DFT results

Sc2Ga3Al (space group P63/mmc) was studied in DFT (r2SCAN), where its mean Bader basin volume (Sc) equals 12.7 Å³, its mean Bader basin volume (Ga) equals 21.4 Å³ and its mean Bader basin volume (Al) equals 14.4 Å³.
Within DFT (r2SCAN), tetragonal Ba2Ca2Mg (space group I4/mmm) is found to have a mean Bader basin volume (Ba) of 40.4 Å³, a mean Bader basin volume (Ca) of 50.4 Å³ and a mean Bader basin volume (Mg) of 51.2 Å³.